Simulation summary

5-layer stack of InSe in AbbA BccB CaaC BccB CaaC stacking, stacking written from the bottom layer up, anion sites capitalized | rev-vdW-DF2 (remark: not checked against measurements; sensitive to the choice of valence shells) | interlayer binding energy per unit area per interface 15.87 meV/Å^2
4-layer GaSe with AbbA BccB CaaC BccB stacking, stacking written from the bottom layer up, anion sites capitalized | r2SCAN+rVV10 (remark: not checked against measurements) | interlayer binding energy per unit area per interface 15.01 meV/Å^2 | Δφ (electrostatic potential in vacuum, above minus below) -17.6 mV | out-of-plane polarization P_2D (positive upward) -0.156 pC/m